Formula; Space group; Method; Highest polar LO phonon frequency [1/cm]
KLiMn2Si4O12; C2/m; r2SCAN+U and HSE06; 1124
trigonal Mg2Al2S5; P-3m1, no. 164; r2SCAN and r2SCAN+rVV10; 596
alpha-BaZr(PO4)2; C2/m; DFT (r2SCAN); 1191
triclinic MgH2P2O6·4H2O; P-1, no. 2; r2SCAN and r2SCAN+rVV10; 3680
orthorhombic Cs2Te (caesium telluride); Pnma, no. 62; r2SCAN and r2SCAN+rVV10; 112
orthorhombic Ag2ZnF4; Pbam, no. 55; DFT (r2SCAN); 426
orthorhombic Sr2SnO4 (strontium orthostannate); Cmce, no. 64; DFT (r2SCAN); 742
orthorhombic CaSiO3 (calcium metasilicate); Imma, no. 74; DFT (r2SCAN); 895
orthorhombic CuTaS3; Pnma, no. 62; DFT (r2SCAN); 433
rhombohedral ZrSnO3; R-3, no. 148; r2SCAN and r2SCAN+rVV10; 677
monoclinic Ba2B2O5 (barium pyroborate); P2_1/c, no. 14; DFT (r2SCAN); 1471
BaSn4(PO4)6; R-3; DFT (r2SCAN); 1264
monoclinic PtCr2O8; C2/m, no. 12; r2SCAN and r2SCAN+rVV10; 1096
trigonal Ge3Te2Se; P3m1, no. 156; r2SCAN and r2SCAN+rVV10; 193
SrYCuTe3; Cmcm; r2SCAN and r2SCAN+rVV10; 195
tetragonal CsIn3; I-4m2, no. 119; DFT (r2SCAN); 192
dravite tourmaline NaMg3Al6Si6O18(BO3)3(OH)4; -; DFT (r2SCAN); 3952
Mg4Te3S; Pmn21; r2SCAN and r2SCAN+rVV10; 357
claudetite (arsenic(III) oxide); P2_1/c, no. 14; r2SCAN and r2SCAN+rVV10; 857
rhombohedral Sr6CdSn(BO3)6; R-3, no. 148; DFT (r2SCAN); 1367
CsMnCl3; Pm-3m; r2SCAN+U+rVV10 and HSE06; 276
BaGa2B2O7; Cmcm; DFT (r2SCAN); 1442
Cu2Ga2Te3Se; C2; r2SCAN and r2SCAN+rVV10; 238
BaLa2WO7; P21/c; DFT (r2SCAN); 791
monoclinic Na2CdGe2S6; Cc, no. 9; DFT (r2SCAN); 448
triclinic Sr2CoIrO6; P-1, no. 2; r2SCAN+U and HSE06; 739
TbBi2O4Br; P4/mmm; DFT (r2SCAN); 534
MgPdF6; P-31c; DFT (r2SCAN); 676
orthorhombic ZnInGaO4 (indium gallium zinc oxide); Cmcm, no. 63; DFT (r2SCAN); 746
Sr4Cr3O10; I4/mmm; r2SCAN+U and HSE06; 761
monoclinic Mg2CdTe3; Cc, no. 9; r2SCAN and r2SCAN+rVV10; 281
tetragonal Mg3CdTe4; P-4m2, no. 115; r2SCAN and r2SCAN+rVV10; 288